2H-WS2 (space group P63/mmc) with N replacing 1% of the S atoms (3.7×10²⁰ cm⁻³), ordered uncharged dopants in a bulk layered crystal, r2SCAN+rVV10-optimized lattice of the undoped material, spin-orbit effects ignored
functional: TASK on r2SCAN+rVV10 geometries
remark: not checked against measurements
unfolded spectral weight at the Fermi level: 55 %
contribution of nitrogen orbitals to the band on the Fermi surface (FS): 8.6 %
wavefunction weight of the undoped band on the replaced atom at kF: 0.3 %

ZnTe (F-43m) with Br on 6.25% of the Te sites (1.1×10²¹ cm⁻³), periodic array of neutral dopants, at the undoped r2SCAN+rVV10 lattice, no spin-orbit coupling
functional: TASK on r2SCAN geometries
remark: not checked against measurements; the band is ill-defined at some k-points
unfolded spectral weight at the Fermi level: 64 %
contribution of bromine orbitals to the band on the Fermi surface (FS): 5.2 %
wavefunction weight of the undoped band on the replaced atom at kF: 2.9 %